bare In0.5Ga0.5As(110) surface, surface Ga atom (bonded to 3 As, and to N of the adsorbate; 0.6 Å below the adsorbate-free surface's top heavy atom) beside intact adsorbed aniline, coverage 0.69 per nm² by HSE06 ΔSCF on r²SCAN+rVV10 geometries (remark: its lab check passed, but had no case like this; the alloy is an ordered stand-in) → ΔEB(Ga 2p3/2) relative to the substrate line 0.09 eV